First-principles data

Crystal & Symmetry & Functional & Electrons per atom (filled shells, Ge 4p) & Band centre from the Fermi level (filled shells, Ge 4p) [eV] \\
\hline
MnPd3Ge2 & Pnma & DFT-r2SCAN & 2.9 & -4.23 \\